First-principles data

Formula & Case & Theory & Remark & Harmonic wavenumber [cm-1] \\
\hline
amorphous SiO$_{2}$ with 4.1 OH/nm² & loss peak (mostly the O-H stretch of OH bonded to Si) in the infrared difference spectrum (after less before, reacting groups only, field normal to the surface, 20 cm-1 line width) of the step O-H* + SiMe3(OMe) → O-SiMe2(OMe)* + CH4, cell area 1.5 nm² & r2SCAN+rVV10 & such values missed their lab check in r2SCAN+rVV10; one small patch, and a learned potential made the glass; the product may have lower forms & 3849 \\